First-principles data

Compound  Symmetry  Case  Functional  Result
hexagonal HfNi₆Ge₆  P6/mmm, hexagonal  +1.5% biaxial strain in the (0001) plane, other dimensions held  PBEsol+SOC  electronic density of states near the Fermi level (within about 0.4 eV) 0.595 states/eV per atom
tetragonal Ni₁₀AlGaAs₂  I4/mmm, tetragonal  -  HSEsol  volume per atom 11 Å^3/atom